formula & system & method & remark & result \\
\hline
gaseous Ge(OH)(dmap)⁻ & doublet, rearranged, anion of: (1-dimethylamino-2-propoxo)(hydroxo)germanium & ωB97X-D3(BJ) & the ion is at best metastable & zero-point energy 5.034 eV \\
gaseous AsH2(OSiMe3)⁺ & doublet, cation of: (trimethylsiloxy)arsine & ωB97X-D3(BJ) & - & zero-point energy 3.596 eV \\
gaseous Ir(MeCp)(C2H4)2⁻ & doublet, anion of: bis(ethylene)(methylcyclopentadienyl)iridium & ωB97X-D3(BJ) & the ion is at best metastable & zero-point energy 5.893 eV \\
gaseous GeH2Et2 & name: diethylgermane & ωB97X-D3(BJ) & - & zero-point energy 4.019 eV \\
gaseous WOI2⁻ & doublet, anion of: diiodooxotungsten & ωB97X-D3(BJ) & - & zero-point energy 0.111 eV \\
gaseous Mo(CO)(NH3) & name: ammine(carbonyl)molybdenum & ωB97X-D3(BJ) & - & zero-point energy 1.210 eV; lowest vibrational frequency in the harmonic approximation 60 cm^-1; highest normal-mode frequency (harmonic) 3597 cm^-1 \\
gaseous CF3OCHF2⁻ & doublet, in loosely held pieces, anion of: difluoromethyl trifluoromethyl ether & ωB97X-D3(BJ) & - & zero-point energy 0.973 eV \\
gaseous Ru(OH) & name: hydroxoruthenium & ωB97X-D3(BJ) & - & zero-point energy 0.322 eV \\